A Bi atom occupying a Ge lattice site (BiGe) in Ni2Ge (P63/mmc) (1 of 12 replaced) was studied in HSEsol, where its density of states within about 0.4 eV of the Fermi level equals 0.386 states/eV per atom.
Within DFT-PBEsol, a H atom occupying a N lattice site (HN) in marcasite-type RuN2 (1 of 16 replaced) is found to have a density of states within about 0.4 eV of the Fermi level of 0.423 states/eV per atom.
An In atom occupying a Zn lattice site (InZn) (next to 1 Co, 2 Mg and 9 Zn) in MgCoZn11 (P-1) (1 of 22 replaced) was studied in hybrid DFT (HSE06), where its density of states within about 0.4 eV of the Fermi level equals 0.280 states/eV per atom.
Within r2SCAN+SOC, As substituting for Pd in PdAl (P213) (1 in 16) is found to have a density of states within about 0.4 eV of the Fermi level of 0.214 states/eV per atom.
Within hybrid DFT (HSE06), a Hf atom occupying a Ta lattice site (HfTa) (4-fold site) in Ta5B2P (Fmmm) (1 of 20 replaced) is found to have a density of states within about 0.4 eV of the Fermi level of 0.151 states/eV per atom.
ordered UMo0.5W0.5N4 (I4/mmm) was studied in HSEsol, where its density of states within about 0.4 eV of the Fermi level equals 0.234 states/eV per atom.
Sc4Te4Se (C2/m) was studied in DFT (r2SCAN), where its density of states within about 0.4 eV of the Fermi level equals 0.460 states/eV per atom.
A neutral Ni vacancy defect (VNi) (4-fold site) in ScNi6P4 (P-6m2) (supercell of 33 atoms) was studied in DFT (r2SCAN), where its density of states within about 0.4 eV of the Fermi level equals 0.511 states/eV per atom.